{"compound": "NiMoWP3", "space_group": "C2/m", "method": "r2SCAN meta-GGA", "closest Ni–P contact distance [Å]": 2.24, "closest Mo–P contact distance [Å]": 2.40, "closest W–P contact distance [Å]": 2.43}
{"compound": "UMg2Rb3Se6", "space_group": "C2/m", "method": "r2SCAN+rVV10", "closest U–Se contact distance [Å]": 2.77, "closest Mg–Se contact distance [Å]": 2.79, "closest Rb–Se contact distance [Å]": 3.38}
{"compound": "HfTa4Ru5", "space_group": "P4/mmm", "method": "r2SCAN meta-GGA", "closest Ta–Ru contact distance [Å]": 2.70, "closest Hf–Ru contact distance [Å]": 2.81}
{"compound": "Be2YbAsP", "space_group": "P3m1", "method": "r2SCAN meta-GGA", "closest Be–P contact distance [Å]": 2.23, "closest Be–As contact distance [Å]": 2.29, "closest Yb–P contact distance [Å]": 2.82}
{"compound": "LuRbSiS4", "space_group": "Pnma", "method": "r2SCAN+rVV10", "closest Si–S contact distance [Å]": 2.09, "closest Lu–S contact distance [Å]": 2.67, "closest Rb–S contact distance [Å]": 3.18}
{"compound": "Pu2C2I", "space_group": "C2/c", "method": "r2SCAN meta-GGA", "shortest C–C distance [Å]": 1.37, "closest Pu–C contact distance [Å]": 2.31, "closest Pu–I contact distance [Å]": 3.33}
{"compound": "Nb2O5", "space_group": "P212121", "method": "r2SCAN meta-GGA", "closest Nb–O contact distance [Å]": 1.79}
{"compound": "CrPdRb2S4", "space_group": "Fddd", "method": "r2SCAN+rVV10", "closest Cr–S contact distance [Å]": 2.13, "closest Pd–S contact distance [Å]": 2.37, "closest Rb–S contact distance [Å]": 3.27}